Crystal & Case & Theory & Remark & Result \\
\hline
OH-covered monoclinic HfO$_{2}$($\bar{1}$11) (2.3 terminal OH nm⁻², 2.3 bridging OH nm⁻²) & band of the skeletal bend at Si bonded to C, two Cl and two O (one mode per cell) at the reacting site after the step O-H* + Si(nPr)Cl3 → O-Si(nPr)Cl2* + HCl, cell area 1.3 nm² & r2SCAN+rVV10 & such values missed their lab check in r2SCAN+rVV10; the product may have lower forms & harmonic frequency 415 cm-1; ω$_{harm}$ (D in place of H) 397 cm-1 \\
the aqueous cleavage of the Si-N bond of SiF3-NHSi(CH3)3 (a cluster model of SiCN) by HF2⁻ & 3 further explicit waters, etchant at 1 mol/L, associative path & PBE0-D3(BJ)/SMD//B3LYP-D4 & this method missed its lab check; the change with temperature is unreliable; ωB97M-V's Si-N barriers are far below those from measured etch rates & base-10 logarithm of the per-bond Eyring rate in s⁻¹ at 80 °C and an etchant concentration of 1 mol L⁻¹ 6.2 \\